PtAgCu2 in P2/m
functional: r²SCAN
mean Pt-site bond distance (CN = 12): 2.710 Å

PtAl3 in P21/m, no. 11
functional: r²SCAN
mean Pt-site bond distance (CN = 12): 2.804 Å

AuPt2 in C2/m, no. 12
functional: GGA-PBEsol
mean Pt-site bond distance (CN = 12): 2.808 Å

PtAg2Cu3 in P2/m, no. 10
functional: r²SCAN
mean Pt-site bond distance (CN = 12): 2.730 Å

PtAg4Sn in C2/m, no. 12
functional: r²SCAN
mean Pt-site bond distance (CN = 12): 2.922 Å